First-principles data

an O vacancy in amorphous In-Ga-Zn oxide (In:Ga:Zn = 2:1:2) (Fermi level at the conduction band minimum, against ½O2) was studied in HSE06 hybrid DFT (remark: a learned potential made the glass; not checked against measurements), where its standard deviation over samples of the formation energy at the most stable site (charge +2) equals 0.20 eV.